1. triclinic HgAg2GeS2Se2 (space group P1): DFT-HSE06 computed energy band gap 0.9 eV